First-principles data

Ba5RaAs3I3 (space group Cm) by r2SCAN+SOC (remark: doubtful: it includes the strain energy of another functional's geometry) => energy of mixing from Ra2AsI and Ba2AsI in the R-3m structure 1.523 meV/atom
Ba2Ra4As3I3 (space group P-1) by r2SCAN+SOC (remark: doubtful: it includes the strain energy of another functional's geometry) => energy of mixing from Ra2AsI and Ba2AsI in the R-3m structure 2.418 meV/atom